rhombohedral HfZn$_3$Ga$_3$ (R$\bar{3}$m)
functional: r2SCAN+SOC
energy of formation: -0.19 eV per atom

monoclinic YHOSe (100) surface (P2$_1$/m), 10.3 Å thick layer
functional: HISS
electron affinity: 2.45 eV

Ir4SbAs3Te4 (P1)
functional: DFT-r2SCAN
mean electron mass: 0.83 electron masses

Sc2Zr2N3, (001) film, about 11 Å thick (on the ordered crystal's own axes), with Ti for the outermost Zr
functional: DFT-r2SCAN
work function: 3.37 eV

O1-NiO$_2$, cobalt at the nickel position (Co$_{\mathrm{Ni}}$), 1 of 18 replaced
functional: rVV10
substitution energy: -0.47 eV

rhombohedral In$_2$TeS (R3m), 2D sheet, 3-layer
functional: HSE06+D3
mean distance to the nearest neighbour: 2.684 Å
height between the outermost atoms: 22.62 Å
mean spacing of the layers: 8.670 Å

GeO2 (Pna21)
functional: DFT-HSE06
calculated band gap: 5.67 eV
experimental value: GeO2 (rutile, P42/mnm): band gap = 4.68 eV

tetragonal LaCr$_2$Ge$_2$C (P4/mmm)
functional: PBEsol+DMFT
calculated band gap: 0.00 eV

SrLaTeSe (R3m)
functional: r2SCAN+rVV10
density of states within about 0.2 eV of the Fermi level: 0.462 states/eV per atom
mean Fermi velocity: 5.042 10⁵ m/s

cubic K$_2$NbRuO$_6$ (Fm$\bar{3}$m), nitrogen at the oxygen position (N$_{\mathrm{O}}$), 1 of 24 replaced
functional: DFT-PBEsol
density of states within about 0.4 eV of the Fermi level: 0.422 states/eV per atom

InAl5As2Sb4 (P3m1), Si substituting for Sb (site 3 of 4), 1 in 12
functional: DFT-HSE06
calculated widest gap near the Fermi level: 0.755 eV
calculated gap between filled and empty levels: 0.000 eV

orthorhombic BaSn$_2$Te$_3$ (Pmc2$_1$)
functional: DFT (LDA)
remark: doubtful: it includes the strain energy of another functional's geometry
energy of formation: -0.76 eV per atom

orthorhombic Bi$_2$O$_2$S (Pnnm)
functional: PET-OMat-S (machine-learned potential)
volume: 18.4 Å³ per atom

tetragonal Cs$_2$HgF$_5$ (P4/mmm)
functional: DFT-HSE06
density of states within about 0.4 eV of the Fermi level: 0.366 states/eV per atom

hexagonal MgAuIn (P$\bar{6}$2m), neutral gold vacancy (V$_{\mathrm{Au}}$) (next to 3 In and 6 Mg), periodic cell with 27 atoms
functional: DFT-r2SCAN
density of states within about 0.4 eV of the Fermi level: 0.307 states/eV per atom

trigonal RbGeO$_6$I (11$\bar{2}$0) surface (P312), 5.1 Å thick layer
functional: DFT-HSE06
ionization potential: 6.97 eV

YPdZn (P-62m)
functional: WC
calculated band gap: 0.00 eV

rhombohedral In$_2$Al$_3$N$_5$ (R3m), neutral nitrogen vacancy (V$_{\mathrm{N}}$) (site 4 of 5), periodic cell with 40 atoms
functional: DFT (LDA)
calculated gap between filled and empty levels: 0.000 eV

orthorhombic Ti$_3$W$_4$ (100) surface (Fmm2), 7.9 Å thick layer
functional: r2SCAN+rVV10
surface energy: 3.31 J/m²

monoclinic NiAu$_5$ (100) surface (C2/m), 13.1 Å thick layer
functional: DFT-HSE06
density of states within about 0.2 eV of the Fermi level: 0.328 states/eV per atom

wolframite-type ScNbO$_4$ (P2/c), barium at the scandium position (Ba$_{\mathrm{Sc}}$), 1 of 4 replaced
functional: DFT-HSE06
lattice constant a: 4.889 Å
lattice constant b: 5.834 Å
lattice constant c: 5.272 Å
mean distance from the doped site to its 6 nearest neighbours: 2.599 Å
change in volume per atom: 8.028 %

orthorhombic Ag$_5$Cu (010) surface (Amm2), 5.6 Å thick layer
functional: PET-OMAD-S (machine-learned potential)
surface energy: 1.22 J/m²

Co2NiCu3 (P3m1), (11-20) surface, 3.7 Å film
functional: PBEsol+DMFT
largest lasting moment of a d shell in the paramagnet: 1.573 μB
largest instantaneous moment of a d shell: 1.843 μB
mass enhancement of the quasiparticles: 5.241

tetragonal Sc$_6$Ir$_3$RhSn$_2$ (I4mm)
functional: SevenNet-0 (machine-learned potential)
energy of formation: -0.94 eV per atom